Calculated properties

Formula & Space group & Theory & Remark & Result \\
\hline
FeMoO6Sm2 & P21/c & HSE06 & 4f moments left out & site magnetic moment (max.) 3.96 μ_B; net magnetization 0.19 T \\
monoclinic CdCrMnO$_4$ & C2/c & r2SCAN+U & - & site magnetic moment (max.) 3.35 μ_B; net magnetization 0.00 T; min(E$_{non}$-FM) − E$_{FM}$ -19 meV per magnetic atom \\
rhombohedral Na$_2$O$_6$RhTi & R3 & r2SCAN & - & site magnetic moment (max.) 1.16 μ_B; net magnetization 0.00 T; min(E$_{non}$-FM) − E$_{FM}$ -19 meV per magnetic atom \\
Mg4Ni2TiO8 & I4/mmm & HSE06 & - & site magnetic moment (max.) 1.68 μ_B; net magnetization 0.00 T \\
CsCoFeO4 & I-4 & r2SCAN+U & - & site magnetic moment (max.) 3.51 μ_B; net magnetization 0.00 T; min(E$_{non}$-FM) − E$_{FM}$ -611 meV per magnetic atom \\
BaDyFe4O7 & C2 & r2SCAN+U & 4f moments left out & site magnetic moment (max.) 3.54 μ_B; net magnetization 0.00 T; min(E$_{non}$-FM) − E$_{FM}$ -47 meV per magnetic atom \\
LiTlPdF6 & P312 & r2SCAN & - & site magnetic moment (max.) 1.40 μ_B; net magnetization 0.00 T; min(E$_{non}$-FM) − E$_{FM}$ -6 meV per magnetic atom \\
monoclinic Al$_2$La$_2$MgTi & C2/m & r2SCAN & - & site magnetic moment (max.) 1.34 μ_B; net magnetization 0.00 T; absolute spin polarisation at the Fermi level 0.0 %; min(E$_{non}$-FM) − E$_{FM}$ -48 meV per magnetic atom \\